Simulation summary

Compound	Symmetry	Case	Method	Remark	Result
CH$_2$CH$_2$OH adsorbed on Rh(111) precovered with 1.3 hfac per nm²	-	1.57 nm² cell, hfac: hexafluoroacetylacetonate	rev-vdW-DF2	this method missed its lab check on clean surfaces	formation energy taking CH$_4$(g), H$_2$O(g) and H$_2$(g) as reference states 1.03 eV
W	Im-3m	randomly placed Ag atoms on W sites, 6.0 per 100 lattice sites	DFT (PBEsol)	-	density 19.1 g/cc; (V − V$_{perfect}$)/V$_{perfect}$ at equal number of lattice sites (uncertainty ≥ 0.5 pp) 0.3 %
tmm ligand loss from adsorbed Ru(tmm)(CO)$_3$, giving Ru(CO)$_3$* + tmm* on Ru(10$\bar{1}$5) precovered with 8.9 O per nm²	-	1.69 nm² cell, tmm: trimethylenemethane	RPBE//rev-vdW-DF2	the layer has a lower arrangement that the search missed; the layer rearranges into a higher form than its reference, and a lower one may exist; the search may have missed a lower arrangement of the layer; the clean surface's value is doubtful	transition-state destabilisation relative to the clean surface, both energies referenced to the gas (positive = less stable) 2.92 eV
amorphous indium gallium zinc oxide with an atomic ratio of In:Ga:Zn = 2:1:3	-	O atom (bonded to 2 In and 1 Zn at 1.92 to 2.09 Å), defect-free, melt-quenched sample 3	LAK on r²SCAN geometries	such values missed their lab check; a learned potential made the glass	C_Q(¹⁷O) 4.52 MHz
diamond (C)	-	oxygen–vacancy pair ($\mathrm{V_{C}}$–$\mathrm{O_{C}}$), total magnetic moment 1 μB for q = +1 and 2 μB for q = 0	r2SCAN meta-GGA	may be a broken-symmetry spin state	offset ΔQ of the potential energy curve minima for charge states +1 and 0 0.34 amu^½ Å; largest atom displacement on changing charge state, +1/0 0.05 Å
thermal ALD of Ni2Al3 on Al-terminated Ni2Al3(10-11) from Ni(dmap)2, then Al(CH3)2Cl, then H2	-	doses: 10 Pa for 2 s then 100 Pa for 10 s then 100 Pa for 10 s, with 5 s purges, dmap: 1-dimethylamino-2-propoxide	a mean-field microkinetic model on optB88-vdW//rev-vdW-DF2 (worse than guessing on published processes)	this model missed its lab check; growth from the precursor alone may be false; the precursor already loosens a ligand as it lands; the model has no sink for the precursor's carbon, so any that stays limits growth; saturation is unsure, as dense layers rebuild the surface; growth, off the film's composition, with solid C favoured; the amount may depend on the film's assumed reach; the co-reactant alone keeps depositing its own metal; not yet steady	net Al atom uptake per ALD cycle at 400 °C 33 atoms/nm²; net Ni atom uptake per ALD cycle at 400 °C 7.0 atoms/nm²
HfO2	Pca21	Lu on Hf's site, charge 0, spin 1/2, about C1 symmetry, nucleus: Hf with 7 O at 2.05 to 2.20 Å, 3.17 Å from the atom with the most spin	HSE06 hybrid DFT	a lower, rearranged state exists; the defect's images may have set the spin's place; the electron may be partly the host's own	spin density integrated over the atom's Voronoi cell -0.006 electrons; integrated d spin density inside the atomic PAW sphere -0.006 electrons
splitting of Al(CH$_3$)$_2$Cl* into Al(CH$_3$)Cl* and CH$_3$* on the aluminum-terminated (001) face of theta-CuAl$_2$ after preadsorption of 6.8 iodine atoms per square nanometer	-	periodic surface cell of 1.46 square nanometres	rev-vdW-DF2	this method missed its lab check on clean surfaces' barriers; the saddle has no imaginary mode on a rigid slab; the surface itself rearranges; the layer rearranges into a higher form than its reference, and a lower one may exist	forward activation barrier from the adsorbed reactant 1.36 eV; E$_a$,app (from the gas-phase reactant) 0.78 eV
β-Ga$_2$O$_3$	-	titanium–aluminum defect pair ($\mathrm{Ti_{Ga}}$–$\mathrm{Al_{Ga}}$), charge 0, spin 1/2, on the Ga site with 6 O at a mean 2.00 Å and the Ga site with 6 O at a mean 2.00 Å, about C1 symmetry, nucleus: Ga with 4 O at 1.83 to 1.86 Å, 3.46 Å from the atom with the most spin	r²SCAN on HSE06 geometries	rough, as it's sensitive to the k-mesh; the isotropic part lacks core polarization; in a test radical the isotropic part was over 25% off the all-electron value	Fermi contact term for ⁶⁹Ga 5.24 MHz; Ga-69 dipolar hyperfine constant A$_{dip}$ (A∥ = A$_{iso}$ + 2A_dip) 0.50 MHz
amorphous indium gallium zinc oxide with an atomic ratio of In:Ga:Zn = 1:1:2	-	Zn atom (bonded to 4 O; 3.90 Å from the defect) at an O vacancy holding one H (charge +1; as H on metal; the missing O was bonded to 2 Ga and 1 Zn; nearest metals Ga at 1.7 Å, Zn at 2.1 Å, Ga at 2.4 Å, Zn at 3.5 Å and Zn at 3.6 Å)	r2SCAN meta-GGA	such values missed their lab check; a learned potential made the glass	⁶⁷Zn NQCC (C_Q) -14.9 MHz; electric field gradient asymmetry parameter 0.40
β-Si3N4(0001) with 6.0 F and 6.0 NH per nm²	-	reaction Si* + F* + HBr(g) → SiBr* + HF(g) at a top Si atom (originally bonded to 3 N and 1 F), 1.50 nm² cell	ωB97M-V//r²SCAN+rVV10	not checked against measurements	reaction energy of the ligand uptake step 0.68 eV
O-vacancy defect close to the Al$_2$O$_3$-on-GaAs(001) interface (GaAs termination: As)	-	2.2 Å into amorphous Al$_2$O$_3$ from interface 1, the upper As-terminated GaAs(001) face against Al$_2$O$_3$, site bonded to 4 Al	HSE06 hybrid DFT	one site in one model; a metastable level; a nearby site is lower; a lower state of another sort isn't counted; includes a wider rearrangement of the stack; not converged with the cell's size; a lower structure may be missing; this method missed its lab check	Fermi level position above the GaAs VBM where the stable charge state changes between +2 and +1 0.25 eV; E$_{CBM}$(GaAs) − ε(+2/+1) 1.00 eV; E(+2/+1) − E$_V$, with E$_V$ of amorphous Al$_2$O$_3$ 4.20 eV; E$_c$ − E(+2/+1), amorphous Al$_2$O$_3$ 1.23 eV